When Ga on Si's site next to interstitial H in alpha-quartz SiO2 (space group P3221) (net spin 0 μB at charge 0 and 1 μB at charge -1) is calculated with r2SCAN meta-GGA (remark: it has rearranged away from the named sites; one charge is never the lowest (negative U); from an extrapolated curve; such values missed their lab check), the relaxation energy (charge -1, from the geometry of charge 0) is 2.49 eV.
When N at an interstitial site in monoclinic hafnium dioxide (space group P2₁/c) (net spin moment: 0 μB for charge +1, 1 μB for charge 0, metastable defect configuration for charge +1) is calculated with HISS (remark: a lower electronic state was found; from an extrapolated curve; such values missed their lab check), the relaxation energy (charge 0, from the geometry of charge +1) is 5.56 eV.
When Si-site Zn in beta-trisilicon tetranitride (total spin moment of 1 μB in the +1 charge state and 2 μB in the 0 charge state) is calculated with HISS (remark: the spin is unsure; a lower electronic state was found; from an extrapolated curve; such values missed their lab check), the relaxation energy (charge +1, from the geometry of charge 0) is 1.74 eV.
We ran r2SCAN meta-GGA on Be on C's site in 4H-SiC (space group P63mc) (on the quasi-cubic site of C, net spin 2 μB at charge 0 and 1 μB at charge -1) (remark: the same atoms are lower as another defect; the spin is unsure; such values missed their lab check) and found that its relaxation energy (charge 0, from the geometry of charge -1) is 0.41 eV, its Huang Rhys factor (charge 0, from the geometry of charge -1) is 7.2, its effective phonon energy (charge 0, along the 0/-1 configuration coordinate) is 50 meV, its relaxation energy (charge -1, from the geometry of charge 0) is 0.41 eV, its Huang Rhys factor (charge -1, from the geometry of charge 0) is 7.1 and its effective phonon energy (charge -1, along the 0/-1 configuration coordinate) is 49 meV.